DFT results

Q: What does B3LYP-D4/C-PCM with no outer waters give for the aqueous [Ga(C3H5O3)(H2O)4]²⁺ ion (octahedral, singlet, ligand bound by 1 alcohol OH and 1 carboxyl O, protonated at coordinated alcohol O; ligand, in any protonation state: L-lactate)?
A: The d(Ga–O_carboxyl) is 1.913 Å, the bond length from Ga to the ligand's alcohol OH is 2.017 Å, the shortest gallium–water bond length is 1.996 Å and the maximum Ga–O distance to coordinated water is 2.022 Å.